Computed values

- Fe3Te4 (R-3), P substituting for Te (3-fold site), 1 in 16: r2SCAN meta-GGA density of states within about 0.4 eV of the Fermi level 0.569 states/eV per atom, spin polarisation near the Fermi level 3.99 %, net spin moment of the cell 28.16 μB, largest spin moment on one atom 2.743 μB